Computed values

NaLi₂As (P3̄m1, no. 164) | the RPA on formation and cohesion (on PBEsol's orbitals) | RPA formation energy -0.70 eV atom⁻¹ | RPA cohesive energy 2.39 eV atom⁻¹